First-principles data

Within PET-OMat-S (machine-learned potential), Co2CuAl (space group P4/mmm) (lattice parameters set to Ru2CuAl values) is found to have a shear modulus (VRH average) of 37.31 GPa, a VRH-averaged elastic modulus E of 96.93 GPa, a C11 of 171.6 GPa, a C12 of -3.50 GPa, a C13 of 73.51 GPa and a C33 of 93.19 GPa.

TaTi3 (space group I4/mmm) was studied in EAM (force field), where its shear modulus (VRH average) equals 20.23 GPa, its VRH-averaged elastic modulus E equals 57.15 GPa, its C11 equals 108.5 GPa, its C12 equals 108.0 GPa, its C13 equals 106.9 GPa and its C33 equals 119.5 GPa.

Within Stillinger-Weber (force field), Cd3ZnTe2Se2 (space group Pm) (P1 site ordering, fraction of unlike pairs = 58%) is found to have a shear modulus (VRH average) of 25.63 GPa, a VRH-averaged elastic modulus E of 66.10 GPa, a maximum zone-centre phonon frequency ω_max of the modelled cell of 293.6 1/cm, a configurational energy (C2 ordering taken as zero) of 6.901 meV per atom, a Poisson's ratio (Voigt–Reuss–Hill average) of 0.289 and a longitudinal sound speed in the polycrystalline material of 3.869 km s⁻¹.

Yb2PdPtSb2 (space group P-4m2) was studied in PBEsol, where its shear modulus (VRH average) equals 37.16 GPa, its VRH-averaged elastic modulus E equals 98.13 GPa, its C11 equals 140.1 GPa, its C12 equals 68.21 GPa, its C33 equals 143.1 GPa and its C44 equals 35.96 GPa.